Task: estimate the DFT-r2SCAN result for rhombohedral NaRuO₃ [R3̄, No. 148].
Answer: net moment 0.00 μB per atom

Q: What does r2SCAN+rVV10 give for Hg2Mo3Br8 [P-1]?
A: The net moment is 0.00 μB per atom.